Computed values

At the HSE06 (partly with r2SCAN force constants) + T-matrix and Boltzmann transport level, F on Si's site in diamond cubic Si (space group Fd-3m) (charge +1, F relaxed off the site, no free-carrier scattering, 1e20 defects/cm³) (remark: the same calculation in r2SCAN missed its lab check on dopants that give free carriers; from a small supercell, whose images affect the defect strongly; rough, as an atom is too loosely held to be harmonic; rough, as it relaxed to another structure than r2SCAN's; that move may be an artifact of one k-point; rough, as its distortion may be an artifact of one k-point) shows a mean phonon-defect scattering rate from the mass change alone (1 THz) of 0.0027 ns⁻¹, a mean phonon-defect scattering rate from the mass change alone (1.5 THz) of 0.014 ns⁻¹, a mean phonon-defect scattering rate from the mass change alone (2 THz) of 0.048 ns⁻¹, a mean phonon-defect scattering rate from the mass change alone (3 THz) of 0.34 ns⁻¹, a mean phonon-defect scattering rate from the mass change alone (4 THz) of 2.2 ns⁻¹ and a mean phonon-defect scattering rate from the mass change alone (6 THz) of 6.7 ns⁻¹. According to transition-state theory on r2SCAN+rVV10, the reaction EtSH → C2H5S* + H* (by C-H scission; EtSH = ethanethiol) on bare Ru(0001) (1.01 nm² cell, gas at 10 Pa) (remark: this method missed its lab check on sticking probabilities; a lower path may exist; assumes that the H is carried off; with estimated vibrations) has a log10 of the net rate per site in s⁻¹, ignoring competing reactions (150 °C) of 4.5, a log10 of the net rate per site in s⁻¹, ignoring competing reactions (250 °C) of 4.5, a log10 of the net rate per site in s⁻¹, ignoring competing reactions (350 °C) of 4.4 and a log10 of the net rate per site in s⁻¹, ignoring competing reactions (450 °C) of 4.4. At the rev-vdW-DF2 level, Al(acac)I2* → Al(acac)I* + I* on the Al/Ni-terminated NiAl(110) surface (acac: acetylacetonate) shows a Al-I distance in the transition state (breaking bond) of 2.68 Å, a magnitude of the transition state's imaginary frequency (rigid slab) of 35 cm-1, a net Bader charge on the adsorbate in the transition state of -1.39 e and a zero-point correction to the forward barrier of -0.01 eV. At the r2SCAN ΔSCF on r2SCAN+rVV10 geometries level, a C atom (bonded to 2 H and 2 C) of intact adsorbed EtCOOH on Al2O3(0001) (α phase, clean surface) (surface coverage 0.73 nm⁻²) (remark: at best metastable, as a reacted form is lower) shows a core-level C 1s binding energy (from the vacuum level of the adsorbate-free surface, calibrated to one measured line) of 291.27 eV. At the hybrid DFT (HSE06) level, substitutional Cl at the O site in amorphous InGaZnO4 (O site, original bond lengths 1.97 Å (Zn) and 2.06, 2.20, 2.21 Å (In), Fermi energy at the CBM, relative to ½Cl2 and ½O2) (remark: a learned potential made the glass; not checked against measurements; one site in one model) shows a formation energy (charge +1) of 2.02 eV and a formation energy (charge -1) of 2.85 eV. According to DD-r2SCAN, Ti incorporated on the Hf sublattice (Ti_Hf) in ferroelectric orthorhombic HfO2 (most favourable atomic arrangement for each defect charge) (remark: not checked against measurements) has a lowest principal value of the elastic dipole (positive if it expands the crystal) (charge 0) of -8.5 eV, a middle principal value of the elastic dipole (positive if it expands the crystal) (charge 0) of -6.2 eV and a highest principal value of the elastic dipole (positive if it expands the crystal) (charge 0) of -3.7 eV. According to transition-state theory on optB88-vdW//r2SCAN+rVV10, the reaction Mo(NtBu)2(NMe2)2 → Mo(NtBu)2(NMe2)* + NMe2* (Mo(NtBu)2(NMe2)2 = bis(tert-butylimido)bis(dimethylamido)molybdenum) at a full inhibitor layer of ethanol (bound by EtOH → C2H5O* + ½ H2; 6.7 per nm²), less one molecule per cell, on clean TiN(100) (cell footprint 1.78 nm², gas pressure set to 10 Pa) (remark: not checked against measurements; a product has no bond to the surface, and might desorb; with estimated vibrations) has a log10 of the reverse rate constant in s⁻¹ (250 °C) of 4.5. At the r2SCAN+rVV10 level, the reaction C11H19O2* + H2 → Hthd + H* at a full inhibitor layer of 2,2,6,6-tetramethyl-3,5-heptanedione (enol) (bound by Hthd + OH* → C11H19O2* + H2O; 1.4 per nm²) on amorphous SiO2 with 4.1 OH/nm² (supercell area of 1.45 nm²) (remark: this method missed its lab check on layers' densities and losses; one patch of a glass that a learned potential made; the reference surface relaxed to a lower form; the slab has a lower form) shows an activation barrier (from the adsorbed state) of 1.95 eV, a transition-state energy (relative to the separated reactants) of 1.88 eV, a reaction energy (from the separated reactants to the adsorbed products) of 0.58 eV, a reaction energy (from the separated reactants to the separated products) of 1.49 eV and a desorption energy of the gaseous product of 0.91 eV. According to r2SCAN+rVV10, polar orthorhombic (Pca21) Hf0.5Zr0.5O2 with Si on 6.25% of the cation sites ((111) film at 0% biaxial strain, one quasi-random Hf15Zr15Si2O64 cell) has a mean Bader charge of Si of 3.30 e, a mean Bader charge of Hf of 2.73 e, a mean Bader charge of Zr of 2.69 e and a mean Bader charge of O of -1.37 e. At the optB88-vdW//r2SCAN+rVV10 level, SiHCl3 adsorbed on Si0.5Ge0.5(100)-(2×1), with one H on each dimer atom (1.22 nm² cell) (remark: not checked against measurements; one random arrangement of the alloy) shows a molecular adsorption energy (negative if bound) of -0.42 eV. At the DFT (r2SCAN) level, an O atom (bonded to 1 In and 3 Zn at 1.91 to 2.12 Å) in amorphous mixed oxide of indium, gallium and zinc in the atomic proportions 5:1:3 (defect-free, melt-quenched sample 1) (remark: such values missed their lab check; a learned potential made the glass) shows a quadrupole coupling C_Q of ¹⁷O of 2.13 MHz and a field-gradient asymmetry η of 0.83. According to r2SCAN-D4//ωB97X-D3(BJ), the gas-phase dissociative ionization e⁻ + InCl3(OMe2) → InCl3⁺ + Me2O + 2 e⁻ (remark: not checked against measurements) has a thermochemical threshold energy at 0 K of 11.80 eV. At the r2SCAN+rVV10 level, charge-compensated Gd/Sc co-doped polar orthorhombic HfO2 (Pca2_1) with Gd on 3.12% and Sc on 3.12% of cation sites and vacancies on 1.56% of O sites (zero stress, single Hf30GdScO63 SQS, single domain, axis 1 ∥ long axis, axis 3 ∥ P (fluorite reference)) shows a clamped-ion piezoelectric constant e33 of 0.59 C/m², an internal-strain part of the piezoelectric constant e33 of -1.88 C/m² and a clamped-ion elastic constant C33 of 446 GPa. At the r2SCAN-D4//ωB97X-D3(BJ) level, the gas-phase ion-pair formation e⁻ + SnF4(PMe3) → SnF3(PMe3)⁺ (as loosely held pieces) + F⁻ + e⁻ (remark: not checked against measurements) shows a thermochemical threshold energy at 0 K of 6.68 eV. According to r2SCAN+rVV10 on r2SCAN geometries, amorphous TeO2 with one added Cu atom (q = +1, cell-to-cell mean) (remark: not checked against measurements; a learned potential made the glass) has a barrier to migrate 10 Å from its lowest site of 0.93 eV. At the r2SCAN + transition-state theory level, interstitial H in amorphous In-Ga-Zn oxide (In:Ga:Zn = 1:3:2) (168-atom sample no. 5) (remark: a learned potential made the glass; not checked against measurements) shows a ratio of the proton's diffusivity to the deuteron's (at 100 °C) of 1.8, a ratio of the proton's diffusivity to the deuteron's (at 200 °C) of 1.8, a ratio of the proton's diffusivity to the deuteron's (at 300 °C) of 1.8 and a ratio of the proton's diffusivity to the deuteron's (at 400 °C) of 1.7. At the transition-state theory with Eckart tunneling on PBE0-D3(BJ)//ωB97X-D3(BJ) level, the gas-phase reaction TiCl4 + C6H5OH → Ti(OC6H5)Cl3 + HCl (second reactant: a molecular model of a phenolic hydroxyl; surface modeled: an oxidised carbon mask, or a resist) (remark: not checked against measurements) shows a log10 of the rate constant in cm³ molecule⁻¹ s⁻¹ (100 °C, high-pressure limit) of -18.4, a log10 of the rate constant in cm³ molecule⁻¹ s⁻¹ (200 °C, high-pressure limit) of -17.7, a log10 of the rate constant in cm³ molecule⁻¹ s⁻¹ (300 °C, high-pressure limit) of -17.1 and a log10 of the rate constant in cm³ molecule⁻¹ s⁻¹ (400 °C, high-pressure limit) of -16.8. According to DFT-LDA, layered hexagonal AlN co-doped with 8.33 cat% Ca and 8.33 cat% Si, held flat (fully relaxed, single Al40Ca4Si4N48 SQS) (remark: the same calculation in HSE06 missed its lab check) has a calculated band gap (counting any defect levels) of 3.07 eV. According to r2SCAN+rVV10, substitutional defect F_Se in an unsupported 1T-SnSe2 sheet one monolayer thick (remark: depends on the cell's size; a lower bound, as the guest's own compounds aren't counted; not checked against measurements) has a formation energy when neutral (Sn-rich, with F from F2 gas) of -3.03 eV and a formation energy when neutral (Se-rich, with F from F2 gas) of -2.47 eV. According to PBE0-D3(BJ)/SMD//B3LYP-D4, the aqueous cleavage of the Si-O bond of Si(CH2SiH3)(OH)2-OSiH3 (a cluster model of a low-k film or a silane's monolayer) by HF (with 3 extra explicit water molecules and 1 M etchant, via an associative route) (remark: this method missed its lab check; in ωB97M-V/SMD it lies below a neighboring minimum, so is no barrier from that side) has a Gibbs energy of the second transition state relative to the separated reactants (H transfer, 25 °C) of 52.2 kJ/mol and a Gibbs energy of the third transition state relative to the separated reactants (Si-O breaks, 25 °C) of 48.5 kJ/mol. At the DFT (r2SCAN) level, a Ga atom (neighbours O at 1.83, 1.85 and 1.88 Å; nearest metal Zn at 2.83 Å; 1.68 Å from the defect) with the most spin in its sphere at an O vacancy (charge +1; the missing O was bonded to 1 In, 1 Ga and 1 Zn; nearest metals Ga at 1.7 Å, Zn at 2.0 Å, In at 2.1 Å, In at 3.3 Å and Zn at 3.4 Å) in amorphous mixed oxide of indium, gallium and zinc in the atomic proportions 2:1:2 (remark: a learned potential made the glass; the structure isn't a minimum in HSE06; this form is never the stable one in HSE06) shows a net s spin on the atom (in its PAW sphere) of 0.060 electrons, a net p spin on the atom (in its PAW sphere) of 0.083 electrons and a net d spin on the atom (in its PAW sphere) of 0.007 electrons. At the r2SCAN + harmonic transition-state theory level, an N dangling bond bonded to two Si and one Ga, close to the interface of Si3N4 on polar GaN faces (1.1 Å into the amorphous Si3N4 from interface 1, the Ga face, (0001), of GaN against Si3N4, total charge 0, reaction: N-H + H′2 → N-H′ + HH′) (remark: one path at one site in one model; only H's modes are counted; no tunnelling; not checked against measurements) shows a kinetic isotope effect on the forward rate, hydrogen over deuterium (at 125 °C) of 2.1, a kinetic isotope effect on the forward rate, hydrogen over deuterium (at 400 °C) of 2.0, a kinetic isotope effect on the reverse rate, hydrogen over deuterium (at 125 °C) of 2.1 and a kinetic isotope effect on the reverse rate, hydrogen over deuterium (at 400 °C) of 2.0. At the HSE06 on r2SCAN geometries level, an In atom (bonded to 4 O at 2.02 to 2.16 Å) in amorphous In-Zn oxide (In:Zn = 1:1) (defect-free, quenched sample 2) (remark: such values missed their lab check, which had only other elements; a learned potential made the glass) shows a quadrupole coupling C_Q of ¹¹⁵In of 301 MHz. According to PBEsol on rescaled r2SCAN geometries (VASP), Sn on Ga's site at the coherent twin boundary on (111) in GaAs (space group F-43m) (a rotation twin, charge +1) (remark: not checked against measurements; uncertain by about 0.005 eV from the potential step across the fault) has a segregation energy (on the site nearest the fault plane, negative if bound, from the side of the polar fault on which the guest's energy is lower) of -0.028 eV.